[MN12-SX] Cs₂PoCl₂Br₄ (space group I4/mmm), I_Br defect, 1-in-16 replacement: calculated widest DOS gap near the Fermi level EF = 3.444 eV, calculated E_gap (HOMO-LUMO) = 3.444 eV